Computed values

HSEsol predicts that rhombohedral NaGeAs in R3m, no. 160 has a calculated Eg of 0.71 eV.
PBEsol predicts that La4Zn4Ge2InSn in Imm2 has a mass density of 6.910 g/cm³, an average nearest-neighbor distance of 2.775 Å, a lattice parameter a of 4.389 Å, a lattice parameter b of 17.15 Å, a c-axis length of 7.638 Å and an average distance between Sn and its 3 nearest neighbours of 2.552 Å.
rigid-ion Morse (force field) gives ilmenite-type ZnGeO3 ((11-20)-plane biaxial strain: +1.5%) a strain energy per atom of 4.728 meV/atom and a ⟨σ∥⟩ (tension positive) of 5.040 GPa.
HSE06 gives cubic YRhTe in F-43m, no. 216 an electron effective mass of 0.18 m₀.